Computed values

compound & space group & case & functional & remark & result \\
\hline
(110)-oriented silicon in which every top surface atom carries one H atom & - & etch step (*Si)(*SiH)2SiF + HF(g) + NH3(g) → (*SiH)2SiF2 + *SiH + NH3(g) (HF breaking the Si-Si back bond, with NH3 as the proton's relay), A$_{cell}$ = 1.25 nm² & RPBE//r2SCAN+rVV10 & not checked against measurements & pre-reaction coadsorption energy of the two molecules (negative values indicate binding) -0.52 eV; reaction energy from separated reactants to separated products -0.65 eV; final-state energy relative to the separated reactants (products still adsorbed) -0.63 eV; desorption energy of the gas-phase product -0.02 eV \\
the reaction CH3CH(CH3)OH* → CH3C(CH3)OH* + H* on Ru(0001) precovered with 1.3 cod per nm² & - & 1.59 nm² cell, cod: 1,5-cyclooctadiene & r2SCAN+rVV10//rev-vdW-DF2 & the same calculation in rev-vdW-DF2 missed its lab check on clean surfaces' barriers; the clean surface's cell may differ in width & coverage-induced shift of the transition-state energy from its clean-surface value, both relative to the gas phase 0.22 eV \\
B at the coincidence interface of Cu(111) with Ta-terminated rock-salt TaN(111) & - & one solute atom per 0.72 nm², matched at 13:9 surface cells, rotated by 13.9°, TaN strained by -2.3% and -2.3% & PBEsol & the same calculation in r2SCAN missed its lab check; an idealized interface, with no sites tried inside the TaN; the partner has distorted; the conductor would break within itself first & effect of solute on work of separation, per solute atom, Rice-Wang (positive = cohesion-enhancing, negative = embrittling), Cu-side fracture surface carrying the solute 1.44 eV \\
CH$_{3}$CH$_{2}$CHC* → CH$_{3}$CHCHC* + H* step on the (101) face of Al/Cu-terminated θ-CuAl$_{2}$ & - & - & RPBE//rev-vdW-DF2 & - & E$_{a}$ from the adsorbed reactant 1.13 eV \\
amorphous Ru48Ta12N40 & - & melt-quenched & r2SCAN on PBEsol geometries & some light atoms bonded to each other; a learned potential made the glass & approximate ruthenium share of the summed partial densities of states at the Fermi energy 85 %; approximate tantalum share of the summed partial densities of states at the Fermi energy 8 %; approximate nitrogen share of the summed partial densities of states at the Fermi energy 8 % \\
bilayer of GaSe-type Ga2SSe (S-Ga-Ga-Se from the bottom) on PtSe2 in AbC BaaB stacking & - & anion positions in capital letters, lowest plane first, strained to remove the lattice mismatch & optB86b-vdW & not checked against measurements & calculated electronic band gap 1.2 eV \\
a Si dangling bond (backed by two C and one O) near the interface of SiO2 on 3C-SiC(001) & - & 0.8 Å into the 3C-SiC from interface 2, Fermi level at the VBM of 3C-SiC, against H2 molecules & HISS & one site in one model; not checked against measurements & formation energy in charge state +1, referenced to the H-passivated site -0.87 eV; formation energy in charge state 0, referenced to the H-passivated site 1.23 eV; formation energy in charge state -1, referenced to the H-passivated site 4.66 eV \\
platinum cobaltate & R$\bar{3}$m, No. 166 & orientation-averaged, single crystal, diffuse surface scattering (p = 0) & r2SCAN + SOC + a Boltzmann size-effect model & not checked against measurements; its bulk resistivity comes from a calculation that missed its lab check & ρ$_{film}$ (5 nm, 295 K) 18900 micro-ohm cm; ρ$_{film}$ (10 nm, 295 K) 10700 micro-ohm cm; ρ$_{film}$ (20 nm, 295 K) 6440 micro-ohm cm; ρ$_{film}$ (50 nm, 295 K) 3700 micro-ohm cm \\
ZnF2(110) with one added ZnF2 unit & - & ligand transfer F* + Al(CH3)3 → CH3* + AlF(CH3)2, which hands CH3 to the added Zn atom (originally bonded to 5 F), 1.65 nm² cell & HSE06-D3(BJ)//r2SCAN+rVV10 & not checked against measurements; a surface atom is also pulled from its site & reaction energy from the separated reactants to the separated products -0.94 eV; E(adsorbed products) − E(separated reactants) -2.93 eV; product desorption energy 1.99 eV \\
In(OH)$_{2}$(H$_{2}$O)-AsH$_{2}$ + H$_{2}$O$_{2}$ reaction in water (In–As bond oxidation, cluster model of InAs) & - & cluster-continuum, 1 added explicit waters, etchant at 1 M, stepwise oxidative path & ωB97M-V/C-PCM//B3LYP-D4 & this method missed its lab check; probably too high, as this functional overestimates saddles with a long O-O bond; the metal has fewer neighbors than in many solids, so may react far more easily than its film; the metal may hold too few waters; ωB97M-V's barriers on metals are below measured ones & maximum Gibbs energy rise from the reactants or any minimum to a later transition state at 25 °C 128.9 kJ mol⁻¹; log10(k$_{Eyring}$/s⁻¹) per bond at 25 °C with 1 mol/L etchant -9.8 \\
gaseous Sn(Me-amd)2 & - & name: bis(N,N'-dimethylacetamidinato)tin & G0W0@ωB97X-D3(BJ)//ωB97X-D3(BJ) & not checked against measurements & binding energy of the occupied level numbered 8 from the HOMO, degenerate sets counted once 13.3 eV; binding energy of the occupied level numbered 9 from the HOMO, degenerate sets counted once 13.8 eV; binding energy of the occupied level numbered 10 from the HOMO, degenerate sets counted once 14.2 eV; binding energy of the occupied level numbered 11 from the HOMO, degenerate sets counted once 14.5 eV; binding energy of the occupied level numbered 12 from the HOMO, degenerate sets counted once 15.3 eV; binding energy of the occupied level numbered 13 from the HOMO, degenerate sets counted once 15.8 eV \\
MgZn$_{7}$Se$_{8}$ & F$\bar{4}$3m, No. 216 & substitutional Sr on the Mg site, chemically ordered alloy & DD-RSH-CAM & a charge may not be stable & (2+/0) CTL above the VBM 0.23 eV; (2+/0) CTL below the CBM 2.97 eV \\
the reaction SiH3CH3* → SiH2CH3* + H* on Co/Si-terminated CoSi(100) precovered with 6.8 CH3 per nm² & - & 1.17 nm² cell & RPBE//rev-vdW-DF2 & the layer rearranges into a higher form than its reference, and a lower one may exist; the reactant is unbound in this method, so this means little & E$_{a}$ from the adsorbed reactant 0.22 eV \\
OH-terminated amorphous SiO$_{2}$ (4.1 OH nm⁻²) & - & band of the C-H stretch of CH bonded to two C and Hf (5 modes per cell) at the reacting site after the step O-H* + (O)2Hf(C5H5)(NMe2)* → (O)3Hf(C5H5)* + HNMe2 (earlier: HfCp(NMe2)3 binds at O-H and loses NMe2 as HNMe2, then the grafted group loses NMe2 as HNMe2 to another O-H), 1.5 nm² per periodic cell & r2SCAN+rVV10 & such values missed their lab check in r2SCAN+rVV10; one small patch, and a learned potential made the glass; the product may have lower forms & harmonic frequency ω of the band's lowest-frequency mode 3204 cm^-1; harmonic vibrational frequency of the band's highest mode 3237 cm^-1 \\
β-silicon nitride & - & substitutional Ir on the Si site, charge -1, spin 1, about Cs symmetry, nucleus: Ir with 5 N at 1.94 to 2.51 Å, part of the defect and with the most spin & HSE06 & the ground state is unsure & site spin magnetisation (Voronoi-cell integration) 1.212 electrons; net s-electron spin within the atom's projector augmented-wave sphere 0.057 electrons; p-orbital spin population in the atom's PAW sphere 0.034 electrons; N$_{d}$↑ − N$_{d}$↓ in the atom's PAW sphere 1.061 electrons \\
polar orthorhombic (Pca21) HfO$_{2}$ with Gd on 6.25% of the cation sites and compensating vacancies on 1.56% of the O sites & - & (111) film biaxially strained by +2%, one Hf$_{30}$Gd$_{2}$O$_{63}$ SQS, P reversal in 32 f.u., lowest path found, path unconstrained & HSE06 on r2SCAN+rVV10 geometries & not checked against measurements & transition-state energy for polarization switching, relative to the initial polar state 42.2 meV per formula unit \\
single Co atom adsorbed on V(110) & - & - & PBEsol & functionals disagree on its spin & nearest-neighbor V distance at the lowest-energy site 2.18 Å; elevation above the unadsorbed surface's outermost atom at the energetically lowest site 1.59 Å; q$_{Bader}$ at the most stable adsorption site -0.64 e; abs(μ$_{spin}$) on the adatom (Hirshfeld, lowest site) 0.00 μ_B \\
splitting of Si(CH$_{3}$)(OH)$_{2}$–OSiH$_{3}$ (a cluster mimicking low-k organosilica) at the Si–O bond by H$_{3}$PO$_{4}$ under aqueous conditions & - & 6 added explicit waters, c(etchant) = 1 mol/L, along the associative path & r2SCAN-D4/SMD//B3LYP-D4 & this method missed its lab check & G$_{rel}$ of the reactant complex (RC) at 25 °C, with the infinitely separated reactants set to zero 6.3 kJ mol⁻¹; ΔG$_{TS1}$ vs. isolated reactants (Si–O bond making plus 2 H transfers, T = 25 °C) 63.4 kJ mol⁻¹; ΔG(isolated reactants → transition state 2) for cleavage of the Si–O bond at 25 °C 68.4 kJ mol⁻¹; ΔG of the product complex vs. separated reactants (25 °C) 24.1 kJ mol⁻¹ \\
clean GaN(10$\bar{1}$0) & - & ordered monolayer of the thiol C6H6S (R-SH → RS* + H*, R = phenyl, H* on a surface anion), Γ = 4.06 molecules nm⁻², 2/cell & r2SCAN+rVV10 on rev-vdW-DF2 geometries & not checked against measurements & ΔE$_{rxn}$ per molecule (vs uncoated surface + gas, negative if favourable) -3.17 eV \\
an O vacancy in amorphous In-Sn-Zn oxide (In:Sn:Zn = 4:1:1) & - & mean over sites, Fermi level at the conduction band minimum, against ½O2 & HSE06 & a learned potential made the glass; not checked against measurements & ΔE$_{f}$ (charge +2) 1.83 eV \\
amorphous InGaZnO$_{4}$ surface at a coverage of 6.9 OH per nm² & - & surface O atom (bonded to H and In, and to Al of the adsorbate; 0.3 Å above the adsorbate-free surface's top heavy atom) beside the adsorbed product of the step O-AlEt2* + H2O → O-AlEt(OH)* + C2H6 (earlier: AlEt3 monomer binds at O-H and loses Et as C2H6), adsorption density 0.86 nm⁻² & PBEsol ΔSCF on r2SCAN+rVV10 geometries & its lab check passed, but had no case like this; one small patch, and a learned potential made the glass; the surface is metastable, as it has a lower form; the product may have lower forms & O 1s binding energy (referenced to the vacuum level of the adsorbate-free surface, calibrated to one measured line) 536.91 eV; binding energy offset of the oxygen 1s photoemission peak from the substrate's own peak 2.27 eV \\
m-hafnia & - & Sn–S defect pair (Sn$_{\mathrm{Hf}}$–S$_{\mathrm{O}}$), lowest-energy structure taken separately for each charge & r2SCAN & not checked against measurements & algebraically smallest eigenvalue of P$_{ij}$, the elastic dipole tensor, in the +2 charge state with E$_{F}$ at the valence-band edge (positive if the crystal expands) 3.5 eV; P$_{2}$ (principal elastic dipole components ordered P$_{1}$ ≤ P$_{2}$ ≤ P$_{3}$, positive = expansive), q = +2, E$_{F}$ = E$_{VBM}$ 11.6 eV; highest elastic dipole principal value for the defect with charge +2, Fermi level at the top of the valence band (expansion positive) 17.8 eV \\
zinc-blende InP & F-43m & vacancy of P next to interstitial H, charge +1, spin 1/2, about Cs symmetry, nucleus: H with 2 In at 2.03 Å, part of the defect, 3.34 Å from the atom with the most spin & r2SCAN on HSE06 geometries & this charge is never the stable one & ¹H isotropic hyperfine coupling constant 57.2 MHz; axial component b of the ¹H hyperfine tensor (with A∥ = a + 2b) 2.43 MHz; site spin magnetisation (Voronoi-cell integration) 0.090 electrons \\
Al(CH$_{3}$)$_{2}$ adsorbed on Al-terminated RuAl(100) precovered with 3.1 (Cp) per nm² & - & slab cell with a surface area of 1.61 nm² & r2SCAN+rVV10//rev-vdW-DF2 & the same calculation in rev-vdW-DF2 missed its lab check on clean surfaces; an adsorbed state may be short-lived & formation energy with Al(s), CH$_{4}$(g) and H$_{2}$(g) as reference states 1.04 eV \\
Re interstitial in a-Ru$_{50}$Ti$_{50}$ & - & relaxed from the largest voids, site-averaged & PBEsol on r2SCAN geometries & the same calculation in r2SCAN missed its lab check; a learned potential made the glass; other atoms move most in some hops; single hops understate the barrier to diffusion & lowest barrier for a single hop 1.09 eV \\
centrosymmetric tetragonal P42/nmc ZrO$_{2}$ with Se on 1.56% of the anion positions & - & fully relaxed Zr$_{32}$O$_{63}$Se supercell & r2SCAN & the same calculation in r2SCAN+rVV10 missed its lab check & energy relative to the polar o-phase (Pca2_1) 35.9 meV per formula unit \\
amorphous ZrO$_{2}$ film on amorphous Al$_{2}$O$_{3}$ & - & O atom (bonded to 3 Zr at 2.03 to 2.35 Å; 3.6 Å from the defect's centre; 1.7 Å into the amorphous ZrO2 from the interface) at interstitial H (charge -1; 4.0 Å into the amorphous ZrO2 from the interface) in a stack & r2SCAN ΔSCF on HSE06 geometries & atoms' shifts narrowly missed their lab check; one small model of the interface; includes a wider rearrangement of the stack & O 1s BE shift vs. the same atom without the defect -0.13 eV \\
borophosphosilicate glass (BPSG) with 3 B and 2 P atoms per 14 Si atoms (Si$_{28}$B$_{6}$P$_{4}$O$_{75}$ cell) & - & reaction B-O + CH3OH → B-OCH3 + H-O of one molecule with one B-O bond, B–O scission at a site chosen as representative, 1.35 Å bond, target B bound to 3 O, leaving-group O shared by 1 B and 1 Si with a bridging angle of 149° & transition-state theory on r2SCAN+rVV10 & not checked against measurements; the glass is a bond-switching model; may be several orders of magnitude too high; the attacked bond doesn't fully break; the energy may include a settling of the glass; no tunnelling or back reaction & log10 of the number of reactions per bond per second at 25 °C when equilibrated with the gas at 1 bar -16.6 \\
amorphous In-Zn oxide (In:Zn = 1:3) & - & Zn atom (bonded to 5 O; to 4 O without the defect; 2.71 Å from the defect) at interstitial H (charge -1; as a hydroxyl; nearest metals Zn at 2.2 Å, Zn at 2.4 Å, Zn at 2.5 Å, Zn at 2.5 Å and Zn at 2.6 Å) & LAK on r2SCAN geometries & such values missed their lab check; a learned potential made the glass; it may ionize in a larger cell; metals trap two of the electrons, and in HSE06 such forms are almost never as stable as charge +1 & C_Q (e²qQ/h) of ⁶⁷Zn 16.7 MHz \\
dissociation of adsorbed Al(CH$_{3}$)$_{2}$Cl into adsorbed Al(CH$_{3}$)$_{2}$ and Cl on Al/Ir-terminated IrAl(110) at a preadsorbed Ir coverage of 15.6 nm⁻² & - & slab cell with a surface area of 1.02 nm² & optB88-vdW//rev-vdW-DF2 & the same calculation in rev-vdW-DF2 missed its lab check on clean surfaces' barriers; the barrier may be far too high, as the path may not begin at the reactant's lowest pose & TS energy vs. gas-phase reactant -2.08 eV \\
a-InZnO (In:Zn = 2:1) & - & O atom (neighbours Zn at 2.02 Å (which has 4 O), In at 2.06 Å (5 O), In at 2.16 Å (4 O), In at 2.24 Å (6 O)), non-defective cell, melt-quench realization 1, spectrum broadened by 1 eV, photon energies calibrated using the experimental ZnO peak & r2SCAN with a full core hole & such values missed their lab check; a learned potential made the glass & O K-edge onset energy (σ = 0.25 Mb) 531.64 eV; O K-edge absorption centroid position in the 528–548 eV window 538.32 eV; energy of the 1st of 3 peaks in the oxygen K-edge X-ray absorption spectrum 533.0 eV; energy of the 2nd of 3 peaks in the O K-edge XANES 537.3 eV; energy of the 3rd of 3 absorption maxima at the oxygen K edge 539.3 eV \\
bare Co(0001) & - & Si atom (in C5H16NSi2; bonded to N and 2 C, and to Co of the surface) of reacted SiMe3(NHSiMe3) (split into C5H16NSi2 (on Co) and CH3 (on Co)), coverage 0.68 per nm² & RPBE ΔSCF on r2SCAN+rVV10 geometries & not checked against measurements; other products may be lower & core-level Si 2p3/2 binding-energy shift (relative to Si bonded to N and 3 C in gaseous SiMe3(NHSiMe3), after adding the adsorbate-free surface's work function) -1.11 eV \\